α-Al₂O₃(11̄02) following HF adsorption on the bare surface to θ = 6.6 nm⁻², cell area 1.22 nm² | r2SCAN+rVV10 | mean Bader charge before the modification (surface O bonded to 1 H of the added atoms) -1.70 e | mean Bader charge after the modification (surface O bonded to 1 H of the added atoms) -1.54 e | mean length of the intact back bonds to Al before the modification (surface O bonded to 1 H of the added atoms) 1.845 Å | mean length of the intact back bonds to Al after the modification (surface O bonded to 1 H of the added atoms) 1.972 Å